First-principles data

According to B2GP-PLYP-D3(BJ)//ωB97X-D3(BJ), the Cl-loss channel forming SnF3⁻ in DEA to gaseous SnF3Cl (remark: not checked against measurements) has a minimum energy thermochemically required for the reaction at 0 K of -0.68 eV.
At the r2SCAN+rVV10 level, the etch step (*Ge)2(*GeF)GeF → (*Ge)2GeF2 + *Ge (F moving from its neighbour; once the site has reacted with 1 F2) on p(2×2) asymmetric-dimer reconstruction of bare Ge(100) (1.28 nm² supercell) shows a germanium-fluorine distance in the transition-state geometry, for the bond that forms of 1.89 Å, a Ge-F separation at the saddle point (bond broken in the reaction) of 2.31 Å and a lower bound on the imaginary frequency of the first-order saddle point of 106 1/cm.
At the transition-state theory on optB88-vdW//r2SCAN+rVV10 level, the reaction Hf(NMe2)4 → C8H23HfN4* + H* (by C-H scission; Hf(NMe2)4 = tetrakis(dimethylamido)hafnium) at a full inhibitor layer of aniline (bound by aniline → C6H6N* + ½ H2; 2.0 per nm²) on bare Co(0001) surface (surface cell area 1.47 nm², p = 10 Pa) (remark: not checked against measurements; an unconfirmed saddle; the inhibitors move aside, over an unknown barrier; with estimated vibrations) shows an Arrhenius Ea of the reaction from the adsorbed state at 250 °C of 0.66 eV, a log10 of the rate constant from the adsorbed state in s⁻¹ at 250 °C of 3.6, a lg(k_rev/s⁻¹), T = 250 °C of 11.7 and a lg of the reactive collision probability at the surface at 250 °C of -4.2.
At the r²SCAN level, the (211) surface of Si in Fd-3m (18.9 Å slab, a cut that shares one atomic plane's atoms between the two sides, reconstructed in a cell of 3.85 × 18.84 Å, for the Si atom 0.56 Å below the outermost atom) (remark: may depend on the slab's thickness; the slab may have begun to change phase, so it may depend on the thickness) shows a net Bader charge of -0.15 e, a closest Si–Si separation of 2.292 Å and a site-resolved magnetic moment of 0.00 Bohr magnetons.
According to r2SCAN+rVV10, the etch step NF3(g) → F (on 1 Mg) + NF2 (on 3 Mg and 1 O) (NF3 breaking its N-F bond) on (100) face of MgO with no preadsorbed species (cell area 1.41 nm²) (remark: not checked against measurements) has an energy of adsorption before reaction (negative = favourable) of -0.34 eV and a product energy relative to the separated reactants of -0.87 eV.
According to r²SCAN, the Al_{Ga}-F_{O} complex in InGaZnO4 in P2/m (Ga and Zn ordered in rows, charge +1, on the O site with 1 Ga at 1.94 Å and 3 In at 2.21 to 2.23 Å, atom: O with 1 Al at 1.79 Å, 1 Ga at 1.91 Å and 1 Zn at 2.01 Å, 1.8 Å from the defect) has a ground-state partial charge on oxygen from Bader analysis of -1.44 e and a shift in the QTAIM atomic charge of O from its value in the defect-free crystal of -0.14 e.
At the HSE06 level, B on Sb's site in zinc-blende InSb in F-43m (with the pure elements as reservoirs) (remark: an unsure finite-size correction; not checked against measurements) shows a formation energy with the Fermi level at midgap of 3.06 eV, a most stable charge state with the Fermi level at midgap of -2 e and a defect formation energy at the valence band maximum (q = -2) of 3.43 eV.
At the HSE06 level, the Sc_{La} defect in hexagonal La2O3 in P-3m1 (most stable geometry for each charge state) (remark: not checked against measurements) shows a relaxation volume in charge state 0 of -4.6 Å3, a biaxial strain coefficient of the formation energy, (001) plane, tensile strain positive, charge state q = 0 of 123 meV/% and a ∂E_form/∂ε for [100] uniaxial loading with free lateral relaxation, tensile strain positive, charge 0 of 21 meV/%.